First-principles data

crystal & symmetry & method & C11 [GPa] & C12 [GPa] & C13 [GPa] & C33 [GPa] & C44 [GPa] & C66 [GPa] \\
\hline
SrLaS2F & P4/nmm & r2SCAN meta-GGA & 111 & 36.4 & 38.3 & 84.4 & 1.4 & 40.3 \\